[r²SCAN on HSE06 geometries] monoclinic hafnium oxide in P21/c, Ta–N defect pair (Ta(Hf)–N(O)), q = -1, S = 1/2, 4-fold coordinated O site with a mean Hf–O distance of 2.20 Å, approximate C1 symmetry: net spin on all the Hf atoms = 0.14 electrons, net spin on all the N atoms = 0.03 electrons, net spin on all the O atoms = 0.23 electrons, net spin on all the Ta atoms = 0.60 electrons